First-principles data

According to DFT (r2SCAN), MgCuAu3 [C2/c] has an average net Bader charge per Mg atom of 1.64 e, an average net Bader charge per Cu atom of 0.23 e and an average net Bader charge per Au atom of -0.62 e.
At the DFT (r2SCAN) level, NiPd5Pt6 [No. 71] shows an average net Bader charge per Ni atom of 0.54 e, an average net Bader charge per Pd atom of 0.12 e and an average net Bader charge per Pt atom of -0.19 e.
According to r2SCAN+rVV10, Ba6Rh2AsI3 [C2/m] has an average net Bader charge per Ba atom of 1.24 e, an average net Bader charge per Rh atom of -1.60 e, an average net Bader charge per As atom of -1.79 e and an average net Bader charge per I atom of -0.82 e.
At the r2SCAN+U level, NaYbFeO3 [No. 12] shows an average net Bader charge per Na atom of 0.85 e, an average net Bader charge per Yb atom of 2.03 e, an average net Bader charge per Fe atom of 1.44 e and an average net Bader charge per O atom of -1.44 e.